Computed values

formula & case & theory & remark & result \\
\hline
isolated GaN(11$\bar{2}$0) slab of 10 cation planes built from the P6_3mc wurtzite phase & with 1 HF taken up on each face per 29 Å² cell & r²SCAN+rVV10 & not checked against measurements; sensitive to the arrangement of H; the k-mesh can miss a band edge & ionisation energy (mean of both faces) 6.92 eV; electron affinity χ (two-surface average) 4.72 eV; computed E$_{gap}$ (counting any surface states) 2.19 eV \\
reaction Ti(CH3CH(CH3)O)* → Ti(CH3C(CH3)O)* + H* on Al-terminated Al3Ti(110) & - & harmonic transition-state theory on optB88-vdW//rev-vdW-DF2 & the same calculation in rev-vdW-DF2 missed its lab check on barriers; the barrier may be too low, as DFT didn't follow the whole path & log10 of the rate constant of the forward reaction in s⁻¹ at 200 °C 4.3; log10 of the rate constant of the forward reaction in s⁻¹ at 300 °C 5.6; log10 of the rate constant of the forward reaction in s⁻¹ at 400 °C 6.6; log10 of the backward rate constant in site⁻¹ s⁻¹ at 300 °C and unit coverages 10.4 \\
α-cristobalite SiO$_{2}$(101) with 4.9 ≡Si-OH per nm² (one OH per surface Si bearing it) & etch step H(g) → H (on its neighbour O), with none of the surface's bonds parted (the first reaction of H• near the Si-O back bond of (*O)2(*S)SiF; S in place of one of the site's O neighbours), 1.63 nm² cell & HSE06-D3(BJ)//r²SCAN+rVV10 & not checked against measurements & pre-reaction adsorption energy, negative for a bound state -0.04 eV; E(product) − E(separated reactants) 0.82 eV \\
amorphous In-Ga oxide (In:Ga = 1:2) & Ga atom (neighbours O at 1.85, 1.86 and 1.89 Å; nearest metal Ga at 2.99 Å; 1.91 Å from the defect) with the most spin in its sphere at an O vacancy (charge +1; the missing O was bonded to 3 Ga; nearest metals Ga at 1.9 Å, Ga at 2.0 Å, Ga at 2.5 Å, In at 3.2 Å and Ga at 3.3 Å) & r2SCAN & a learned potential made the glass; it may ionize in a larger cell; this form is never the stable one in HSE06 & s-orbital spin population in the atom's PAW sphere 0.136 electrons; p-projected spin density integrated over the atomic PAW sphere 0.106 electrons; atomic d spin population ρ$_{d}$ within the PAW radius 0.001 electrons \\
Pca2_1 HfO$_{2}$ (111) slab in vacuum (5 cation layers) & polar axis c, 1×2 cell, with 1 × (F⁻ added on the positive face and O replaced by F on the negative face) per 90 Å² cell & r²SCAN on r²SCAN+rVV10 geometries & not checked against measurements; includes the effect of the field from its faces' net charge & excess energy normalised to surface area, averaged over both sides, taking the crystal and free HF and H$_{2}$O at 0 K as zero 1.150 J m⁻²; ΔE vs. bulk m-phase (P21/c) and free HF and H$_{2}$O at 0 K 384.0 meV per cation; formation energy per surface charge pair from the bare film and HF, with H$_{2}$O as byproduct (negative values are favorable) -3.950 eV \\
(110)-oriented Si surface capped with H atoms & reaction Ga(CH3)3(g) + H* → Ga(CH3)2* + CH4(g) (exchange with a surface group; the two bonds swap partners) at a surface Si atom, 1.25 nm² cell & transition-state theory on HSE06-D3(BJ)//r²SCAN+rVV10 & not checked against measurements & log_10 k(800 °C) for barrier crossing by the adsorbed reactant (k in s⁻¹) 5.8; log_10 k(1000 °C) for barrier crossing by the adsorbed reactant (k in s⁻¹) 6.8 \\
B-substituted 3C-SiC (F-43m) at a doping level of 3.0×10²¹ atoms/cm³ (6.25% of C lattice positions) & periodic array of neutral dopants, at the undoped r2SCAN lattice, no spin-orbit coupling & HSE06 on r²SCAN geometries & not checked against measurements; the mass is rough, as the band is strongly mixed & zone-folding-corrected Fermi velocity ratio v$_{F}$(doped)/v$_{F}$(undoped band) 1.04 \\
the reaction TiCl4* + SiCl3* → TiCl3* + SiCl4* on Si-terminated TiSi(210) (axes b < c < a) & - & harmonic transition-state theory on RPBE//rev-vdW-DF2 & - & log10 of the forward rate constant in s⁻¹ at 200 °C, per site at unit coverages -9.6; log10 of the forward rate constant in s⁻¹ at 300 °C, per site at unit coverages -5.8; log10 of the forward rate constant in s⁻¹ at 400 °C, per site at unit coverages -3.1; log10 of the backward rate constant in site⁻¹ s⁻¹ at 300 °C and unit coverages 2.1 \\
reaction SiOC(CH3)(CHC(CH3)(O))* → acac* + Si* on Si-terminated PtSi(011) (axes b < a < c) & acac: acetylacetonate & optB88-vdW//rev-vdW-DF2 & not checked against measurements & surface reaction energy ΔE, each adsorbate in its own cell 0.42 eV \\
amorphous InGaZnO4 (cooled at 270 K/ps) & O atom (of a hydroxyl; neighbours Ga at 1.92 Å (which has 5 O), Zn at 2.01 Å (4 O), In at 2.50 Å (5 O); H at 0.971 Å; 0.97 Å from the defect) at interstitial H (charge -1; as a hydroxyl; nearest metals Zn at 2.4 Å, Ga at 2.4 Å, Ga at 2.5 Å, In at 2.7 Å and Zn at 2.7 Å) & LAK ΔSCF on r²SCAN geometries & a learned potential made the glass; the structure isn't a minimum in HSE06; it may ionize in a larger cell; metals trap two of the electrons, and in HSE06 such forms are almost never as stable as charge +1; without the cell's charged background, about 0.2 eV higher per unit of positive charge & ΔBE(O 1s) relative to the O mean in the defect-free film 1.63 eV \\
HfF4(100) & reaction Hf* + F* + Hacac(g) → Hf(acac)* + HF(g) at a top Hf atom (originally bonded to 6 F), 1.52 nm² cell & HSE06-D3(BJ)//r²SCAN+rVV10 & not checked against measurements & ΔE$_{rxn}$ for the ligand-uptake step -1.23 eV \\
amorphous 4:2:3 indium-gallium-zinc oxide & Zn atom (bonded to 4 O; 3.65 Å from the defect) at an O vacancy (charge +2; the missing O was bonded to 2 In, 1 Ga and 1 Zn; nearest metals In at 2.0 Å, Zn at 2.3 Å, Ga at 2.3 Å, In at 2.7 Å and In at 3.4 Å) & HSE06 on r²SCAN geometries & such values missed their lab check; a learned potential made the glass; the structure isn't a minimum in HSE06 & QCC C_Q for Zn-67 30.8 MHz \\
AlH(N(CH3)3) adsorbed on Al-terminated θ-CuAl2(001) & - & r²SCAN+rVV10//rev-vdW-DF2 & the same calculation in rev-vdW-DF2 missed its lab check & E$_{f}$ (vs. Al(s), CH$_{4}$(g), NH$_{3}$(g), H$_{2}$(g)) 1.89 eV \\
an extra Ru atom in amorphous Ta36Si14N50 & relaxed from the largest voids, mean over sites & r2SCAN & a learned potential made the glass & net Bader charge on Ru at the saddle point of the lowest-barrier jump -0.22 e; Bader volume of Ru at the transition state of the easiest hop 17.0 Å^3; magnetic moment of Ru at the saddle point of the jump with the lowest migration barrier 0.0 μB; minimum Ru–neighbour separation at the saddle point of the most facile hop 2.11 Å \\
am-Ga$_{2}$O$_{3}$ & Ga atom (neighbours O at 1.84, 1.87, 1.90, 2.00 and 2.10 Å; nearest metal Ga at 2.91 Å; 1.99 Å from the defect) at an O vacancy (charge +1; the missing O was bonded to 3 Ga; nearest metals Ga at 1.7 Å, Ga at 2.0 Å, Ga at 2.3 Å, Ga at 3.1 Å and Ga at 3.2 Å) & LAK on r²SCAN geometries & not checked against measurements; a learned potential made the glass; the isotropic part lacks core polarization; this form is never the stable one in HSE06 & ⁶⁹Ga isotropic hyperfine coupling constant 56.0 MHz; ⁶⁹Ga hyperfine tensor eigenvalue closest to zero 45.0 MHz; intermediate-magnitude principal value of the ⁶⁹Ga hyperfine tensor 47.0 MHz; principal ⁶⁹Ga hyperfine coupling constant of largest magnitude 75.0 MHz \\
AlH2(CH2CHCH2) adsorbed on Al/Rh-terminated RhAl(110) & - & optB88-vdW//rev-vdW-DF2 & the same calculation in rev-vdW-DF2 missed its lab check on binding energies & harmonic Gibbs free energy of adsorption at 10 Pa and 200 °C -1.84 eV; harmonic Gibbs free energy of adsorption at 10 Pa and 300 °C -1.59 eV; harmonic Gibbs free energy of adsorption at 10 Pa and 400 °C -1.34 eV \\